Computed values

TaVMoC$_{2}$ (R3m, no. 160)
functional: HSE06
remark: doubtful: it includes the strain energy of another functional's geometry
formation energy per atom: -0.46 eV per atom

(10$\bar{1}$0)-oriented Hf$_{2}$As surface (P$\bar{6}$2m, no. 189), 6.2 Å film
functional: r2SCAN+SOC
vacuum work function: 3.79 eV

Sr2CaNbO6 (P21/c), neutral O vacancy (site 2 of 3), 40-atom cell
functional: HISS
electronic density of states near the Fermi level (within about 0.4 eV): 0.502 states/eV per atom

MnZrS$_{3}$ (P2$_{1}$/m, no. 11)
functional: LDA
electronic density of states near the Fermi level (within about 0.2 eV): 0.344 states/eV per atom
spin polarization near the Fermi level: 51.64 %
largest single-site spin moment (m$_{max}$): 4.000 μ_B

MgHgSe$_{2}$ (Pmn2$_{1}$, no. 31), neutral oxygen interstitial defect, 32-atom cell, from the pure elements
functional: HSE06
remark: doubtful: it includes the strain energy of another functional's geometry
formation energy: -0.73 eV

rock salt lead monoselenide, tantalum at the lead position, 1 in 16
functional: PBEsol
remark: doubtful
substitutional energy: 2.14 eV

(111)-oriented MoZn$_{3}$ surface (Pm$\bar{3}$m, no. 221), 4.4 Å film
functional: HSE06
vacuum work function: 4.33 eV

(0001)-oriented Ir$_{2}$CoAl$_{4}$ surface (R$\bar{3}$m, no. 166), 6.6 Å film
functional: PBEsol
vacuum work function: 4.40 eV

(100)-oriented IrAl$_{3}$ surface (P4$_{2}$/mnm, no. 136), 6.5 Å film
functional: r2SCAN
vacuum work function: 4.44 eV

MgZnGeO$_{4}$ (Cm, no. 8)
functional: SevenNet-0+D3(BJ) (machine-learned potential)
Debye temperature Θ$_{D}$ from the average sound velocity: 362.7 K

Ti2Ir3Pt3 (Pmmm), neutral Ir-on-Pt antisite (next to 6 Ir, 2 Pt and 4 Ti), 32-atom cell, from the pure elements
functional: SOGGA
remark: doubtful: it includes the strain energy of another functional's geometry
formation energy: 0.12 eV

CaPdBi, (110)-oriented film, about 7 Å thick, with Y for the outermost Ca
functional: HSE06
remark: doubtful
electronic density of states near the Fermi level (within about 0.2 eV): 0.558 states/eV per atom

Sc$_{5}$As$_{4}$Se (C2/m, no. 12), antimony at the arsenic position (site 2 of 2), 1 in 12
functional: optPBE-vdW
electronic density of states near the Fermi level (within about 0.4 eV): 0.255 states/eV per atom

CsFe$_{2}$S$_{3}$ (C2/m, no. 12), neutral sulfur monovacancy (6-fold site), 24-atom cell
functional: HSE06
calculated largest eigenvalue gap in the neighborhood of the Fermi level: 2.324 eV
calculated occupied-unoccupied gap: 2.324 eV
total magnetization of the cell: 0.000 μ_B
largest single-site spin moment (m$_{max}$): 3.242 μ_B

Mg$_{2}$Ga (R32, no. 155), neutral boron interstitial defect, 24-atom cell
functional: r2SCAN+D3(BJ)-ATM
electronic density of states near the Fermi level (within about 0.4 eV): 0.350 states/eV per atom

ZrSSe (P3m1, no. 156), neutral sulfur on the selenium site (site 1 of 4), 36-atom cell, from the pure elements
functional: HSE06+D3(BJ)
remark: doubtful: it includes the strain energy of another functional's geometry
formation energy: -0.37 eV